First-principles data

1. wurtzite GaN doped with 16.7% Gd on the cation sites, (0001) layer, 0% biaxial strain, one quasi-random Ga₄₀Gd₈N₄₈ structure, lowest polarization-inversion path found with no constraint on the path, 48 formula units: PBEsol (remark: not checked against measurements) polarization reversal barrier 88.1 meV per formula unit
2. wurtzite GaN with Zn on 12.5% of the cation sites and Mo on 4.17% of the cation sites, stress-free, one quasi-random Ga40Zn6Mo2N48 cell, lowest unconstrained path found for polarization reversal in 48 formula units: PBEsol (remark: not checked against measurements) polarization reversal barrier 95.2 meV per formula unit
3. polar HfO₂ (Pca2_1, No. 29) with 12.5% overall cation-site Al occupancy built up by successively filling adjacent cation layers parallel to the bc plane and 3.12% of the O positions left empty to compensate, mechanically free, Hf₂₈Al₄O₆₂ cell, lowest of the unconstrained pathways found for reversing the polarization of 32 formula units: HSE06 on r2SCAN+rVV10 geometries (remark: not checked against measurements) polarization reversal barrier 14.2 meV per formula unit
4. vacancy-compensated Sc-doped Pca2₁ ZrO₂, Sc on 6.25% of cation sites and vacancies on 1.56% of O sites, at zero stress, one Zr₃₀Sc₂O₆₃ SQS realization, spatially uniform switching, roles of polar and spacer layers exchanged: LDA (remark: not checked against measurements) polarization reversal barrier 32.5 meV per formula unit, energy difference between the reversed and initial states at fixed dopant positions 14.7 meV per formula unit, spontaneous polarization Ps (half the switched charge along c) 51.6 μC/cm2